Relaxed structures from a DFT study of these cases:
- an O vacancy with 2 N in place of 2 O beside it near the interface of amorphous SiO2 on amorphous InGaZnO4
- an O vacancy near the interface of amorphous SiO2 on amorphous InGaZnO4

They can include metastable forms and reference structures, such as a clean host or a free molecule. Learned potentials proposed many of the starting structures, and made any amorphous part.

A periodic cell (Ga20In20N2O147Si35Zn20, charge +4), relaxed in HSE06:
244
Lattice="11 0 0 0 11 0 0 0 26.3236" pbc="T T T"
Si 9.345 10.058 0.115
O 4.693 10.303 0.099
O 7.682 10.053 0.219
O 6.716 1.872 0.349
Zn 8.773 2.104 0.427
O 9.927 0.532 0.525
Zn 0.504 5.757 0.504
O 1.668 7.406 0.547
O 1.971 2.367 0.627
O 4.602 3.669 0.564
Ga 6.228 0.145 0.707
O 1.984 10.295 0.715
In 5.425 5.778 0.938
O 9.605 5.981 1.029
O 6.773 7.411 1.054
O 10.04 9.011 1.142
In 0.839 0.807 1.533
Zn 2.963 3.559 1.91
In 8.696 7.558 1.888
Ga 1.057 8.656 1.902
O 9.118 3.19 2
O 1.103 4.691 2.145
O 6.108 10.872 2.495
O 4.418 5.539 2.711
Ga 10.691 3.647 2.786
Zn 4.627 9.526 2.763
O 2.758 8.568 2.86
O 0.043 7.465 3.088
O 0.685 10.268 3.069
O 0.439 2.011 3.188
Zn 7.924 2.458 3.258
O 6.118 2.94 3.25
O 3.617 0.035 3.49
O 3.388 2.908 3.669
Zn 3.72 7.09 3.74
O 8.229 8.563 3.662
Ga 5.527 4.574 3.847
Zn 0.931 5.874 3.774
Zn 7.468 10.334 3.812
In 5.07 1.344 4.007
O 7.053 5.654 3.962
Ga 2.241 10.046 4.095
O 8.598 0.91 4.195
O 5.195 8.321 4.285
O 10.37 4.48 4.474
In 10.662 0.703 4.631
Zn 6.884 7.449 4.819
In 10.021 8.145 4.767
O 2.426 6.223 4.957
Ga 2.622 2.284 5.18
O 6.266 0.037 5.287
In 8.436 4.946 5.34
O 1.712 0.708 5.448
O 4.858 4.755 5.576
O 10.573 9.883 5.63
O 2.563 9.143 5.669
O 7.288 3.244 5.798
O 8.659 6.968 5.899
Zn 5.127 9.457 5.921
O 4.319 1.994 6.008
O 0.204 7.081 6.207
In 7.826 1.241 6.31
Zn 10.845 3.613 6.287
Ga 3.161 5.035 6.259
O 10.02 1.812 6.394
O 1.866 3.609 6.357
Ga 1.933 7.613 6.473
Ga 5.667 3.571 6.813
O 6.218 8.041 6.939
O 9.433 4.726 7.299
In 2.054 10.542 7.254
O 3.186 6.511 7.407
Zn 10.026 10.229 7.383
O 8.171 10.399 7.44
Ga 9.985 6.556 7.499
O 4.284 10.242 7.546
Ga 4.554 1.057 7.657
O 6.192 1.883 7.762
O 3.969 3.989 7.956
O 6.454 4.875 8.025
Zn 5.26 6.686 7.958
Ga 7.514 8.775 8.006
O 1.611 8.668 8.165
O 2.788 1.336 8.301
O 0.328 0.057 8.445
Zn 10.348 1.758 8.423
Ga 2.375 3.14 8.443
O 8.802 7.536 8.627
O 8.497 2.271 8.73
Ga 8.033 4.078 8.696
O 0.442 6.181 8.801
O 0.554 3.268 8.885
In 2.335 7.065 9.382
O 4.398 7.719 9.462
Ga 6.846 1.575 9.576
O 5.063 0.743 9.743
Zn 4.979 4.334 9.745
O 6.926 9.232 9.723
In 4.811 9.682 9.667
Ga 10.874 4.753 9.759
Zn 0.769 9.714 9.908
O 9.033 5.013 9.985
O 3.033 3.138 10.311
O 6.59 3.318 10.299
Ga 8.226 6.698 10.267
O 2.636 10.215 10.536
In 3.13 1.17 10.602
O 3.66 5.691 10.62
O 6.502 6.312 10.607
O 10.237 10.551 10.913
O 1.335 8.064 11.068
O 7.511 0.776 11.152
In 8.299 9.81 11.178
Ga 4.942 6.942 11.277
O 0.659 5.014 11.446
O 9.126 7.676 11.545
Zn 2.572 4.447 11.626
O 9.493 2.641 11.805
O 4.697 8.855 11.823
Ga 10.346 1.016 12
In 7.458 2.684 12.155
In 0.199 6.993 12.41
O 0.955 1.884 12.472
In 2.623 9.157 12.468
O 3.574 0.645 12.611
Zn 10.872 3.676 12.646
O 5.457 2.73 12.911
O 7.381 5.345 13.198
O 4.733 6.545 13.188
O 7.417 9.288 13.199
Ga 5.592 9.425 13.328
Si 4.79 1.337 13.436
O 9.701 0.029 13.516
O 2.958 4.641 13.531
O 2.163 7.241 13.51
Zn 8.534 7.748 13.474
O 5.95 0.253 13.616
O 10.242 5.632 13.666
O 1.227 10.219 13.745
O 10.334 8.4 13.848
Si 3.338 6.222 13.937
N 7.621 6.095 14.103
Zn 7.821 0.212 14.247
In 1.93 1.221 14.154
Si 10.693 9.912 14.238
O 8.077 2.225 14.272
O 4.142 9.24 14.464
In 4.574 3.825 14.626
O 3.948 1.851 14.737
O 10.612 3.335 14.682
Si 10.326 4.944 15.103
Si 9.126 2.823 15.339
O 6.208 4.336 15.584
O 3.627 5.899 15.563
N 8.836 4.484 15.845
Si 7.369 5.339 15.82
O 10.358 10.196 15.799
O 1.581 1.3 16.104
O 0.364 5.619 16.087
Si 4.279 9.513 16.076
O 5.416 10.638 16.221
O 9.569 1.73 16.426
O 7.87 10.909 16.394
O 4.927 8.207 16.749
O 2.923 10.081 16.721
Si 9.477 0.142 16.768
O 7.075 6.593 16.803
O 4.094 3.716 16.911
Si 3.663 5.301 17.109
Si 6.468 0.274 17.235
Si 2.368 0.536 17.271
O 6.125 1.86 17.288
Si 0.639 5.557 17.685
Si 5.82 7.237 17.683
O 2.232 5.287 17.801
O 3.631 1.353 17.898
Si 4.734 2.51 17.873
O 4.796 6.017 17.993
O 0.329 7.005 18.306
O 9.807 10.748 18.273
O 10.75 4.43 18.399
O 1.348 0.319 18.489
O 6.529 10.625 18.692
O 6.357 8.031 18.985
Si 10.917 0.535 19.192
O 10.287 2.006 19.178
O 5.119 3.147 19.286
O 2.507 7.917 19.5
Si 10.464 3.501 19.707
Si 1.007 7.355 19.731
Si 6.055 9.473 19.747
O 4.455 9.579 19.941
O 9.163 3.991 20.543
O 3.149 4.263 20.521
O 0.133 8.448 20.503
O 1.107 6.003 20.594
O 0.102 0.02 20.692
O 0.749 3.455 20.666
Si 4.693 3.864 20.669
Si 3.357 8.653 20.669
O 5.467 5.271 20.89
Si 1.723 4.625 21.145
O 6.726 9.696 21.182
Si 0.68 9.689 21.396
O 2.299 9.564 21.501
O 4.067 7.514 21.584
O 4.95 2.888 21.922
Si 8.814 3.95 22.129
Si 5.062 6.328 22.054
O 7.514 3.053 22.428
O 6.446 6.991 22.512
O 1.828 4.74 22.738
O 8.554 5.429 22.739
Si 6.884 10.338 22.695
O 6.185 0.792 22.787
O 8.943 8.025 22.834
Si 6.125 2.387 22.921
O 10.133 3.423 22.898
O 0.031 9.639 22.855
O 8.49 10.579 22.878
Si 7.908 6.842 23.156
O 4.345 5.471 23.255
Si 9.524 9.446 23.37
Si 2.919 4.99 23.885
O 6.3 9.406 23.862
O 5.766 2.835 24.451
Si 10.532 3.423 24.462
O 0.679 2.303 24.698
O 2.958 3.593 24.731
O 2.425 6.242 24.79
O 7.7 6.815 24.778
O 2.892 8.999 25.046
O 9.664 9.513 24.972
O 2.907 0.827 25.073
O 10.856 4.88 25.135
O 9.094 3.131 25.206
Si 2.181 2.286 25.325
In 6.322 8.365 25.571
In 8.706 5.204 25.709
Si 2.845 7.507 25.708
Si 3.123 10.403 25.866
Si 5.896 3.176 26.032
O 4.416 7.242 26.135
O 6.822 4.513 26.276
